Q: What does DFT-r2SCAN give for YSb3S4Br4 [Pm]?
A: The enthalpy of formation is -0.93 eV/atom.